Computed values

With r2SCAN+rVV10//rev-vdW-DF2, we obtain for CNH_ads → CN_ads + H_ads on silicon-terminated TaSi2(10-12) (remark: the same calculation in rev-vdW-DF2 missed its lab check; the surface itself rearranges; the barrier may be far too high, as the path may not begin at the reactant's lowest pose) an activation energy from the adsorbed reactant of 1.40 eV.
Calculations on the dissociation of adsorbed CH2CCH into adsorbed CHCCH and H on Mo(111) with rev-vdW-DF2 (remark: this method missed its lab check) yield an activation energy from the adsorbed reactant of 0.66 eV.